DFT results

Task: estimate the PBEsol (partly with r²SCAN force constants) + T-matrix result for Ge at the Mg position in magnesium oxide (neutral) (remark: not checked against measurements).
Answer: lowest frequency of resonant phonon scattering, identified from phase shifts, sharp or broad 4.7 THz

Task: estimate the HSE06 (partly with r²SCAN force constants) + T-matrix result for interstitial C in bixbyite indium oxide (charge +4) (remark: not checked against measurements; the defect's scattering is probably a little low; a charged defect's resonance can depend on the cell's size).
Answer: lowest frequency of resonant phonon scattering, identified from phase shifts, sharp or broad 2.0 THz

Q: What does PBEsol (partly with r²SCAN force constants) + T-matrix give for a Sr substitutional in cubic diamond (carbon) (charge +1, 3 unpaired electrons) (remark: not checked against measurements; leaves out scattering by the defect's spin or reorientation; from a small supercell, whose images affect the defect strongly)?
A: The lowest frequency of resonant phonon scattering, identified from phase shifts, sharp or broad is 3.7 THz.

Task: estimate the r²SCAN + T-matrix result for In at the B position in cubic boron nitride (neutral) (remark: not checked against measurements).
Answer: lowest frequency of resonant phonon scattering, identified from phase shifts, sharp or broad 5.3 THz